Calculated properties

We ran r2SCAN+rVV10 on a wurtzite AlN(0001) thin-film capacitor with its top and bottom W(110) electrodes shorted together (6 cation planes thick, bcc W strained to fit the film, abrupt single-domain model, at the interface that the polarization points toward) (remark: not checked against measurements) and found that its density of atomic contacts across the interface between film-side Al and electrode-side W is 26.4 per nm², its shortest distance from a film aluminum atom to an electrode tungsten atom is 2.74 angstrom and its mean separation of film Al and electrode W atoms in contact across the interface is 3.02 angstrom.